Within HSE06-D3(BJ)//r2SCAN+rVV10 with a ωB97M-V cluster correction, the reaction Si2H6(g) → SiH3* + SiH3* (dissociative adsorption) at two bonded surface atoms (bare Si and bare Si) on H/Si(110) surface, H-covered everywhere but the reaction site (1.25 nm² simulation cell) (remark: not checked against measurements) is found to have an adsorption energy before reaction (negative if bound) of -0.54 eV and a reaction energy relative to the separated reactants of -2.66 eV.